Q: What does r²SCAN+rVV10 give for Na2PTe3 in C2/m?
A: The average partial charge on sodium by Bader partitioning is 0.84 e, the average partial charge on phosphorus by Bader partitioning is -0.13 e and the average partial charge on tellurium by Bader partitioning is -0.52 e.

Task: estimate the DFT (r2SCAN) result for PdAlSi in F-43m.
Answer: average partial charge on palladium by Bader partitioning -2.16 e, average partial charge on aluminum by Bader partitioning 2.03 e and average partial charge on silicon by Bader partitioning 0.13 e

Task: estimate the DFT (r2SCAN) result for Co5Zn in P-62m.
Answer: average partial charge on cobalt by Bader partitioning -0.02 e and average partial charge on zinc by Bader partitioning 0.09 e

Q: What does DFT (r2SCAN) give for Sc9ZrAl2 in P4/mmm?
A: The average partial charge on scandium by Bader partitioning is 0.81 e, the average partial charge on zirconium by Bader partitioning is -2.39 e and the average partial charge on aluminum by Bader partitioning is -2.32 e.

Task: estimate the DFT (r2SCAN) result for MnZr2N3 in Immm.
Answer: average partial charge on manganese by Bader partitioning 0.90 e, average partial charge on zirconium by Bader partitioning 2.17 e and average partial charge on nitrogen by Bader partitioning -1.75 e

Q: What does DFT (r2SCAN) give for Ba2Ga(OH)7 in C2/c?
A: The average partial charge on barium by Bader partitioning is 1.65 e, the average partial charge on gallium by Bader partitioning is 2.01 e, the average partial charge on oxygen by Bader partitioning is -1.32 e and the average partial charge on hydrogen by Bader partitioning is 0.56 e.

Task: estimate the DFT (r2SCAN) result for ScPd2Pt5 in I4/mmm.
Answer: average partial charge on scandium by Bader partitioning 1.72 e, average partial charge on palladium by Bader partitioning 0.08 e and average partial charge on platinum by Bader partitioning -0.38 e

Task: estimate the DFT (r2SCAN) result for N-Nb2O5.
Answer: average partial charge on niobium by Bader partitioning 2.88 e and average partial charge on oxygen by Bader partitioning -1.15 e

Task: estimate the r²SCAN+rVV10 result for HgSb2I6 in P-31m.
Answer: average partial charge on mercury by Bader partitioning 0.01 e, average partial charge on antimony by Bader partitioning 1.03 e and average partial charge on iodine by Bader partitioning -0.34 e

Task: estimate the r²SCAN+rVV10 result for Pb3Sn4S8 in C2/m.
Answer: average partial charge on lead by Bader partitioning 1.06 e, average partial charge on tin by Bader partitioning 1.22 e and average partial charge on sulfur by Bader partitioning -1.01 e

Q: What does r²SCAN+rVV10 give for Ca7Bi3O2 in Cmmm?
A: The average partial charge on calcium by Bader partitioning is 1.35 e, the average partial charge on bismuth by Bader partitioning is -2.10 e and the average partial charge on oxygen by Bader partitioning is -1.56 e.

Q: What does DFT (r2SCAN) give for CeSi in Pnma?
A: The average partial charge on cerium by Bader partitioning is 1.19 e and the average partial charge on silicon by Bader partitioning is -1.19 e.

Q: What does DFT (r2SCAN) give for VPd14Al in P4/mmm?
A: The average partial charge on vanadium by Bader partitioning is 1.31 e, the average partial charge on palladium by Bader partitioning is -0.23 e and the average partial charge on aluminum by Bader partitioning is 1.87 e.

Q: What does DFT (r2SCAN) give for Y3RhPt2In3 in P-62m?
A: The average partial charge on yttrium by Bader partitioning is 1.73 e, the average partial charge on rhodium by Bader partitioning is -1.33 e, the average partial charge on platinum by Bader partitioning is -1.90 e and the average partial charge on indium by Bader partitioning is -0.02 e.

Task: estimate the r²SCAN+rVV10 result for C9H11Cl2NO2 in C2/m.
Answer: average partial charge on carbon by Bader partitioning 0.36 e, average partial charge on hydrogen by Bader partitioning 0.09 e, average partial charge on oxygen by Bader partitioning -1.18 e, average partial charge on nitrogen by Bader partitioning -1.32 e and average partial charge on chlorine by Bader partitioning -0.27 e

Q: What does r²SCAN+U give for ZnFe4F12 in C2/m?
A: The average partial charge on zinc by Bader partitioning is 1.51 e, the average partial charge on iron by Bader partitioning is 1.89 e and the average partial charge on fluorine by Bader partitioning is -0.76 e.